Calculations on Rb₃SbTe₃Se (R3m) with r²SCAN+rVV10 yield a density of 4.36 g/cm³, an energy above competing phases of 25 meV/atom and a cohesive energy of 2.80 eV/atom.
Calculations on Sr₃NiZn₂Sb₄ (P1̄) with r2SCAN meta-GGA yield a density of 5.51 g/cm³, an energy above competing phases of 51 meV/atom, a cohesive energy of 3.09 eV/atom and a states at Fermi level of 0.20 per eV per atom.
Calculations on antiperovskite Mn3SnN (Pm-3m) with r2SCAN meta-GGA yield a density of 7.24 g/cm³, a cohesive energy of 3.88 eV/atom and a states at Fermi level of 0.317 per eV per atom.
Calculations on NbCrPt₅ (C2/m) with r2SCAN meta-GGA yield a density of 17.32 g/cm³, an energy above competing phases of 54 meV/atom, a cohesive energy of 6.01 eV/atom and a states at Fermi level of 0.60 per eV per atom.
Calculations on Ag₂GaBO₄ (P1̄) with r2SCAN meta-GGA yield a density of 6.59 g/cm³ and a cohesive energy of 4.76 eV/atom.
With r²SCAN+rVV10, we obtain for NaIn₂Bi (I4/mmm) a density of 7.18 g/cm³, an energy above competing phases of 57 meV/atom, a cohesive energy of 2.40 eV/atom and a states at Fermi level of 0.35 per eV per atom.
With r2SCAN meta-GGA, we obtain for Nb₄Si₃ (C2/c) a density of 6.75 g/cm³, an energy above competing phases of 187 meV/atom, a cohesive energy of 6.19 eV/atom and a states at Fermi level of 0.47 per eV per atom.
Calculations on LaCmAu₂ (Pnma) with r2SCAN meta-GGA yield a density of 12.27 g/cm³, an energy above competing phases of 7 meV/atom, a cohesive energy of 4.49 eV/atom and a states at Fermi level of 0.64 per eV per atom.
With r2SCAN meta-GGA, we obtain for Fe₉BeAl₁₇ (P4/mmm) a density of 4.79 g/cm³, an energy above competing phases of 33 meV/atom, a cohesive energy of 4.18 eV/atom and a states at Fermi level of 0.18 per eV per atom.
Calculations on Mn₇C (Cmmm) with r2SCAN meta-GGA yield a density of 6.14 g/cm³, an energy above competing phases of 19 meV/atom, a cohesive energy of 3.80 eV/atom and a states at Fermi level of 0.58 per eV per atom.
With r2SCAN meta-GGA, we obtain for LiMn₂Al (Fm3̄m) a density of 4.09 g/cm³, an energy above competing phases of 47 meV/atom, a cohesive energy of 3.03 eV/atom and a states at Fermi level of 0.29 per eV per atom.
Calculations on CaPrCdSbO₆ (Pc) with r2SCAN meta-GGA yield a density of 6.34 g/cm³ and an energy above competing phases of -3 meV/atom.